Calculated properties

With DFT (r2SCAN), we obtain for Cr₂WN₄ in Fd3̄m an enthalpy of formation of -0.69 eV/atom. Calculations on NiCo₃GeO₈ in R3m with r2SCAN+U yield a volume per atom of 9.8 A^3/atom. Calculations on CsCuMg₂Se₃ in P4₂/mmc with hybrid DFT (HSE06) yield a calculated min. direct gap of 1.75 eV, a density of 4.19 g/cm³ and a decomposition energy (negative if stable) of 92 meV per atom. Calculations on MnGeTe3 in P-31m with DFT (r2SCAN) yield a maximum local magnetic moment of 4.18 μB, a volume magnetization μ_0M of 0.31 T, an abs(P(E_F)) of 100 % and an energy by which FM order is favored over the best competing order of 31 meV per magnetic atom. With r2SCAN+rVV10, we obtain for Ba₂Mn₃Sb₂O₂ in I4/mmm a total magnetic moment per atom of 0.00 μB per atom. Calculations on NaTl₃Te₄ in I422 with HSEsol yield a volume per atom of 31.4 A^3/atom. With r2SCAN+U, we obtain for Li₂CoSiO₄ in I4̄2m (gap: HSE06, wavelength: 589, thickness: 500) a calculated Kane energy at the minimum direct band gap of 0.12 eV. Calculations on Ca₂TiGeO₆ in R3̄ with DD-r2SCANH with spin-orbit coupling yield a calculated bandgap energy of 5.66 eV. Calculations on HfTi₂O₆ in C2/m with r2SCANh yield a calculated min. direct gap of 3.99 eV, a density of 5.80 g/cm³ and a decomposition energy (negative if stable) of 84 meV per atom. With DFT-PBE, we obtain for Li₄YNiSi₂ in R3̄m a total magnetic moment per atom of 0.00 μB per atom. With hybrid DFT (HSE06), we obtain for Cs₄MgBi₂ in R3̄m a calculated min. direct gap of 1.07 eV. Calculations on Rb₂MgBeF₆ in Fm3̄m with r2SCAN0 yield a calculated min. direct gap of 11.39 eV, a density of 4.46 g/cm³ and a decomposition energy (negative if stable) of 202 meV per atom.